formula; space group; case; functional; remark; result
Ag4HgGe2S7; Cc; holes in the valence band; r²SCAN + spin-orbit coupling; The undoped crystal's own electrons and holes change the coefficient by 10 μV/K or more up to 10¹⁹ per cm³ at 900 K, and the second set's often at heavier doping and lower temperature too. Those values hang on the gap, and on giving electrons and holes the same relaxation time. r2SCAN usually makes a gap too narrow. HSE06 gives these bands a gap of 1.62 eV; Seebeck coefficient at 900 K (doping 1e+18 per cm³) 10 μV/K
La3Si3Cl2; C2/m; n-type conduction; HSE06 + spin-orbit coupling; -; "Seebeck coefficient at 900 K (doping 1e+18 per cm³) -19 μV/K; Seebeck coefficient at 900 K (doping 1e+19 per cm³) -19 μV/K; Seebeck coefficient at 900 K (doping 1e+20 per cm³) -19 μV/K"
Bi2Ge3Te6; R3m; n-type conduction; r²SCAN + spin-orbit coupling; The undoped crystal's own electrons and holes change the coefficient by 10 μV/K or more up to 10²⁰ per cm³ at 300 K, up to 10²⁰ at 600 K and up to 10²¹ at 900 K, and the second set's often at heavier doping and lower temperature too. Those values hang on the overlap, and on giving electrons and holes the same relaxation time. r2SCAN can close a real gap. HSE06 gives these bands no gap; "Seebeck coefficient at 900 K (doping 1e+18 per cm³) -20 μV/K; Seebeck coefficient at 900 K (doping 1e+19 per cm³) -22 μV/K; Seebeck coefficient at 900 K (doping 1e+20 per cm³) -37 μV/K"
CaAuP; P6_3/mmc; n-type conduction; HSE06 + spin-orbit coupling; -; "Seebeck coefficient at 900 K (doping 1e+18 per cm³) -44 μV/K; Seebeck coefficient at 900 K (doping 1e+19 per cm³) -56 μV/K; Seebeck coefficient at 900 K (doping 1e+20 per cm³) -141 μV/K; Seebeck coefficient at 900 K (doping 1e+21 per cm³) -138 μV/K"
YBiMg2O6; R3; holes in the valence band; HSE06 + spin-orbit coupling; The holes are so heavy that they may hop rather than move in bands, which the calculation assumes; "Seebeck coefficient at 900 K (doping 1e+18 per cm³) 930 μV/K; Seebeck coefficient at 900 K (doping 1e+19 per cm³) 731 μV/K; Seebeck coefficient at 900 K (doping 1e+20 per cm³) 533 μV/K; Seebeck coefficient at 900 K (doping 1e+21 per cm³) 334 μV/K"
Sr2AuP; P2_1/m; holes in the valence band; HSE06 + spin-orbit coupling; -; "Seebeck coefficient at 900 K (doping 1e+18 per cm³) 684 μV/K; Seebeck coefficient at 900 K (doping 1e+19 per cm³) 552 μV/K; Seebeck coefficient at 900 K (doping 1e+20 per cm³) 357 μV/K; Seebeck coefficient at 900 K (doping 1e+21 per cm³) 174 μV/K"
La3AgO6; P2/m; holes in the valence band; HSE06 + spin-orbit coupling; -; "Seebeck coefficient at 900 K (doping 1e+18 per cm³) 814 μV/K; Seebeck coefficient at 900 K (doping 1e+19 per cm³) 615 μV/K; Seebeck coefficient at 900 K (doping 1e+20 per cm³) 418 μV/K; Seebeck coefficient at 900 K (doping 1e+21 per cm³) 227 μV/K"
Hf2TlC MAX phase; -; n-type conduction; HSE06 + spin-orbit coupling; -; "Seebeck coefficient at 900 K (doping 1e+18 per cm³) 8 μV/K; Seebeck coefficient at 900 K (doping 1e+19 per cm³) 8 μV/K; Seebeck coefficient at 900 K (doping 1e+20 per cm³) 8 μV/K; Seebeck coefficient at 900 K (doping 1e+21 per cm³) 5 μV/K"
Bi3AsSe3; P2_1/m; n-type conduction; r²SCAN + spin-orbit coupling; The undoped crystal's own electrons and holes change the coefficient by 10 μV/K or more up to 10¹⁹ per cm³ at 300 K, up to 10¹⁹ at 600 K and up to 10²⁰ at 900 K, and the second set's often at heavier doping and lower temperature too. Those values hang on the gap, and on giving electrons and holes the same relaxation time. r2SCAN usually makes a gap too narrow. HSE06 gives these bands a gap of 0.04 eV; Seebeck coefficient at 900 K (doping 1e+18 per cm³) -56 μV/K
Sr2InF7; P2_1/c; n-type conduction; r²SCAN + spin-orbit coupling; -; Seebeck coefficient at 900 K (doping 1e+21 per cm³) -51 μV/K
SrCa2(PO4)2; R-3m; electrons; HSE06 + spin-orbit coupling; -; "Seebeck coefficient at 900 K (doping 1e+18 per cm³) -745 μV/K; Seebeck coefficient at 900 K (doping 1e+19 per cm³) -547 μV/K; Seebeck coefficient at 900 K (doping 1e+20 per cm³) -350 μV/K; Seebeck coefficient at 900 K (doping 1e+21 per cm³) -161 μV/K"
WGe2; Pnma; electrons; r²SCAN + spin-orbit coupling; The undoped crystal's own electrons and holes change the coefficient by 10 μV/K or more up to 10²⁰ per cm³ at 300 K, up to 10²¹ at 600 K and up to 10²¹ at 900 K, and the second set's often at heavier doping and lower temperature too. Those values, of which some even have their sign reversed, hang on the overlap, and on giving electrons and holes the same relaxation time. HSE06 gives these bands no gap; Seebeck coefficient at 900 K (doping 1e+18 per cm³) 5 μV/K